Computed values

Fe₁₄GaSi (P4/mmm)
functional: PBEsol+DMFT at 600 K with a fixed double counting
minimum of the magnetic-ion character at the VBM and at the CBM (DMFT, 0 if gapless or if the gap is set by a wide band): 0.00 %
average long-lived magnetic moment of the Fe atoms from DMFT: 1.60 Bohr magnetons

B2 MnNi
functional: r2SCAN+DMFT at 600 K with a fixed double counting
minimum of the magnetic-ion character at the VBM and at the CBM (DMFT, 0 if gapless or if the gap is set by a wide band): 0.00 %